DFT results

At the DFT-PBEsol level, polar orthorhombic (Pca21) ZrO2 with Y on 6.25% of the cation sites, Si on 3.12% of the cation sites and compensating vacancies on 1.56% of the O sites (stress-free, one quasi-random Zr29Y2SiO63 cell, uniform polarization reversal with oxygen crossing the cation planes, through Pbcm) (remark: not checked against measurements) shows a ferroelectric switching barrier of 123.2 meV per formula unit, a relative energy of the reversed state (initial state = 0, dopants not redistributed) of 8.5 meV per formula unit and a ½ΔP on switching, c-axis component of 70.9 μC cm⁻². According to HSE06 on r2SCAN geometries, a Zn atom (neighbours O at 1.94, 1.96, 2.01 and 2.17 Å; H at 1.83 Å; nearest metal Zn at 2.67 Å; 1.83 Å from the defect) at interstitial H (charge 0; as H on metal; nearest metals Zn at 1.8 Å, Zn at 1.8 Å, Ga at 2.5 Å, Zn at 2.9 Å and Zn at 3.0 Å) in amorphous In-Ga-Zn oxide (In:Ga:Zn = 1:1:2) (remark: a learned potential made the glass; the structure isn't a minimum in HSE06; the isotropic part lacks core polarization; this form is never the stable one in HSE06) has an isotropic ⁶⁷Zn hyperfine coupling constant of -57.5 MHz, a zinc-67 principal hyperfine parameter A of smallest magnitude of -44.9 MHz, a ⁶⁷Zn hyperfine principal value (intermediate in magnitude) of -58.4 MHz and a ⁶⁷Zn hyperfine coupling Azz (largest-magnitude principal value) of -69.3 MHz. According to scalar-relativistic MP2, an isolated H⁰–Rh⁰ atom pair (lowest electronic state found, relative to the separate atoms) (remark: not checked against measurements) has a potential energy of interaction with the atoms 0.05 Å apart of 8504.0 eV, a potential energy of interaction with the atoms 0.07 Å apart of 5315.6 eV, a potential energy of interaction with the atoms 0.1 Å apart of 3100.0 eV, a potential energy of interaction with the atoms 0.125 Å apart of 2143.6 eV, a potential energy of interaction with the atoms 0.15 Å apart of 1554.0 eV and a potential energy of interaction with the atoms 0.2 Å apart of 909.9 eV. At the ωB97X-D3(BJ) level, the gas-phase addition reaction of MoOF4 with H2O giving Mo(OH)2F4 shows a ΔS_rxn at 298 K and 1 bar of -144.1 J/(mol K) and a ΔZPVE from reactants to products of 7.1 kJ/mol. At the r2SCAN on r2SCAN+rVV10 geometries level, a Cl atom (bonded to Ti; accepting 3 H bonds from O; one of 3 alike) of intact adsorbed TiCl4 on amorphous HfO2 with a surface OH density of 6.7 nm⁻² (coverage 0.84 per nm²) (remark: one small patch, and a learned potential made the glass; a bond of the surface opens) shows a Cl Bader charge (ground state) of -0.69 e, a Cl Bader charge (core-hole state, incl. hole charge) of 0.02 e, a Bader electrons gained by the adsorbate upon core-hole creation (overestimates the charge transfer) of 0.17 and an initial-state Cl 2p3/2 CLS range over like atoms (max − min) of 0.27 eV. According to ωB97M-V//PBE0-D3(BJ), gaseous TiMe3 has a multiplicity (2S + 1) of the ground state of 2. At the PBE0-D3(BJ) level, the gas-phase reaction TiCl3(hmds) → TiCl3 + hmds (hmds: bis(trimethylsilyl)amido) (remark: not checked against measurements) shows a bond strength as the dissociation enthalpy at T = 298 K of 355.3 kJ/mol and an entropy of reaction at 298 K and 1 bar of 216 J/(mol K). At the r2SCAN-D4//ωB97X-D3(BJ) level, the gas-phase dissociative ionization e⁻ + Zr(MeCp) → Zr + MeCp⁺ + 2 e⁻ (remark: not checked against measurements; a ground state's spin is unsure; an atom's spin-orbit lowering may be too small) shows a thermochemical threshold Eth(0 K) of 12.04 eV.